Simulation summary

Sc2InGaO6 [#146] ((11-20)-plane biaxial strain: -1%) was studied in MACE-MPA-0 (machine-learned potential), where its cell volume per atom equals 12 Å³ per atom. Within DFT (LDA), Pb3CdS4 [#166] ((0001)-plane biaxial strain: +2%) is found to have a cell volume per atom of 24 Å³ per atom. Within MACE-MPA-0 (machine-learned potential), Ga4Al2P5Sb [Cm] (+0.8% biaxial strain in the (010) plane) is found to have a cell volume per atom of 22 Å³ per atom. MoCo3GeSi3 [#146] (external pressure of 4 GPa) was studied in DFT-PBEsol, where its cell volume per atom equals 12 Å³ per atom. Within DFT-PBEsol, LiInSn2O6 [#25] ((001)-plane biaxial strain: -0.5%) is found to have a cell volume per atom of 14 Å³ per atom. Within DFT-PBEsol, GeSi2C2Sn [#156] is found to have a cell volume per atom of 15 Å³ per atom. Within PET-MAD-S 1.6 (machine-learned potential), W3Re [#10] ((001)-plane biaxial strain: -1%) is found to have a cell volume per atom of 15 Å³ per atom. Within DFT (LDA), WMoN2 [P3m1] (P3m1 order with 6% unlike pairs) is found to have a cell volume per atom of 10 Å³ per atom. CuSnO2 [P4mm] was studied in vdW-DF-cx (remark: doubtful: it relaxed to a cell whose proportions differ from the given one's by over 8%), where its cell volume per atom equals 15 Å³ per atom. Within GFN1-xTB (tight binding), HfV4C3 [P63/mmc] (-2% uniaxial strain along [0001]) (remark: doubtful: it relaxed to a cell whose proportions differ from the given one's by over 8%) is found to have a cell volume per atom of 11 Å³ per atom. Within PET-OMat-S (machine-learned potential), ZrMoN2 [P-6m2] (at 10 GPa) is found to have a cell volume per atom of 11 Å³ per atom. Within DFT (r2SCAN), Ir7Pt [Cmmm] (+2.4% biaxial strain in the (010) plane) is found to have a cell volume per atom of 15 Å³ per atom.